Calculated properties

## C$_{22}$H$_{24}$Cd$_2$N$_6$O$_{14}$ (space group P$\bar{1}$)
r2SCAN+rVV10 shifted to the HSE06 gap results
refractive index at 589 nm in a direction 25° from the a axis: 1.53
589 nm refractive index for polarization 44° off the c-axis: 1.88
589 nm refractive index for polarization 58° off the c-axis: 1.91

## Rb$_2$NiWS$_4$ (space group Fddd)
r2SCAN+rVV10 shifted to the HSE06 gap results
refractive index at 589 nm for light polarized along a: 3.31
n$_b$(589 nm): 3.04
refractive index for 589 nm light polarised parallel to the c-axis: 2.65

## Tl$_2$SrZrSe$_4$ (space group P2/m)
r2SCAN+rVV10 shifted to the HSE06 gap results
index of refraction at 589 nm approximately perpendicular to the bc-plane: 3.22
n$_b$(589 nm): 3.39
589 nm refractive index for polarization 9° off the c-axis: 4.31

## C6H16Ag2Br4N2 (space group P21/c)
r2SCAN+rVV10 shifted to the HSE06 gap results
refractive index at 589 nm in a direction 6° from the a axis: 1.81
n$_b$(589 nm): 1.84
index of refraction at 589 nm almost perpendicular to the ab-plane: 1.84

## Cu$_3$NiCl$_8$ (space group C2/m)
r2SCAN+U+rVV10 shifted to the HSE06 gap results
index of refraction at 589 nm approximately perpendicular to the bc-plane: 1.92
589 nm refractive index for polarization 9° off the c-axis: 2.21
n$_b$(589 nm): 2.24

## Cs$_2$KAgO$_2$ (space group Pnnm)
r2SCAN+rVV10 shifted to the HSE06 gap results
refractive index at 589 nm for light polarized along a: 1.99
n$_b$(589 nm): 2.03
refractive index for 589 nm light polarised parallel to the c-axis: 2.00

## Sr$_5$As$_3$H (space group P6$_3$/mcm)
r2SCAN+rVV10 shifted to the HSE06 gap results
n$_o$(589 nm): 3.39
refractive index for 589 nm light polarised parallel to the c-axis: 3.12

## LiTl$_2$SnBr$_5$ (space group Cmc2$_1$)
r2SCAN+rVV10 shifted to the HSE06 gap results
refractive index at 589 nm for light polarized along a: 2.37
n$_b$(589 nm): 2.31
refractive index for 589 nm light polarised parallel to the c-axis: 2.30

## BaIn$_2$Te$_2$S$_2$ (space group Cccm)
r2SCAN+rVV10 shifted to the HSE06 gap results
refractive index at 589 nm for light polarized along a: 2.87
n$_b$(589 nm): 2.39
refractive index for 589 nm light polarised parallel to the c-axis: 2.84

## C$_6$H$_{16}$N$_6$NiS$_2$ (space group P$\bar{1}$)
r2SCAN+rVV10 shifted to the HSE06 gap results
refractive index at 589 nm in a direction 37° from the a axis: 1.61
589 nm refractive index for polarization 54° off the c-axis: 1.86
refractive index at 589 nm for light polarized at 48° to b: 1.92

## YBiTe$_3$ (space group R3m)
r2SCAN+rVV10 shifted to the HSE06 gap results
n$_o$(589 nm): 4.61
refractive index for 589 nm light polarised parallel to the c-axis: 4.86

## ZnScAlO4 (space group Imma)
r2SCAN shifted to the HSE06 gap results
refractive index at 589 nm for light polarized along a: 1.87
n$_b$(589 nm): 1.93
refractive index for 589 nm light polarised parallel to the c-axis: 1.89

## CsTiSe$_2$ (space group C2/c)
r2SCAN+rVV10 shifted to the HSE06 gap results
n$_b$(589 nm): 2.12
refractive index n at 589 nm for polarisation normal to (100): 2.18
refractive index for 589 nm light polarised parallel to the c-axis: 2.68

## Li$_5$Mn$_2$Fe$_3$O$_{10}$ (space group P$\bar{1}$)
r2SCAN+U shifted to the HSE06 gap results
refractive index at 589 nm for light polarized at 33° to b: 2.17
589 nm refractive index for polarization 30° off the c-axis: 2.22
refractive index at 589 nm in a direction 39° from the a axis: 2.31

## KNpGeBr6 (space group P-31c)
r2SCAN+rVV10 shifted to the HSE06 gap results
n$_o$(589 nm): 1.91
refractive index for 589 nm light polarised parallel to the c-axis: 1.89

## Sr7CaMn5Ti3O24 (space group Cm)
r2SCAN+U shifted to the HSE06 gap results
refractive index for 589 nm light polarised parallel to the c-axis: 2.65
n$_b$(589 nm): 2.77
refractive index at 589 nm for light polarized along a: 2.78